compound & space group & system & functional & remark & result \\
\hline
Au2AgCu2Sn & P-4m2 & - & r2SCAN & - & DOS near EF (about ±0.2 eV) 0.363 states/eV per atom; direction-averaged ωp 5.918 eV; ħω_p,ab 5.888 eV; bare c-axis plasma frequency ωp,c 5.977 eV; ρ × λ (directional average) 13.17 10⁻¹⁶ Ω m²; ab-plane ρ × λ 12.87 10⁻¹⁶ Ω m² \\
Al3Ru2 & P-3m1 & in the Al3Ni2 lattice & r2SCAN & without LO-TO splitting & ω_max(Γ) 459 1/cm \\